Calculated properties

Crystal & Space group & Method & Atomic volume [A^3/atom] \\
\hline
CdZnSe$_{2}$ & P3m1, No. 156 & LDA & 24.2 \\